Computed values

Task: estimate the r2SCAN meta-GGA result for PbZr11N16 (space group Pm).
Answer: volume 12.6 Å³/atom

Q: What does r2SCAN+rVV10 give for Mg2In3Te4 (space group P-3m1)?
A: The volume is 30.2 Å³/atom.

Q: What does r2SCAN+D4 give for Mo7S13 (space group Pmma)?
A: The shear modulus is 28 GPa and the Young's modulus is 68 GPa.

Q: What does r2SCAN+rVV10 give for Pt2InGaAl (space group P3m1)?
A: The net magnetic moment is 0.00 μB/atom.

Task: estimate the r2SCAN+rVV10 result for SrEr2Se4 (space group Pnma).
Answer: shear modulus 32 GPa and Young's modulus 81 GPa

Q: What does r2SCAN meta-GGA give for J-phase Y4Si2O7N2?
A: The net magnetic moment is 0.00 μB/atom.

Q: What does r2SCAN+U give for KMn2F5 (space group Cmmm)?
A: The formation energy is -2.97 eV/atom.

Q: What does r2SCAN+rVV10 give for Bi2BeV2O9 (space group Cmc21)?
A: The density is 6.60 g/cm³, the energy above competing phases is 155 meV/atom and the cohesive energy is 5.32 eV/atom.

Task: estimate the r2SCAN meta-GGA result for Li2Ba2SrCaSi2N6 (space group C2/c).
Answer: net magnetic moment 0.00 μB/atom

Q: What does HSE06 hybrid DFT give for Mg6V2O9 (space group R-3)?
A: The theoretical least direct gap is 2.94 eV.

Task: estimate the r2SCAN meta-GGA result for Sr4Co3IrO12 (space group Im-3m).
Answer: density 6.52 g/cm³, energy above competing phases 81 meV/atom, cohesive energy 5.07 eV/atom and states at Fermi level 0.18 per eV per atom

Task: estimate the r2SCAN+rVV10 result for the (131) surface plane of Nb3I6F (space group Cmce).
Answer: surface energy 0.19 J/m2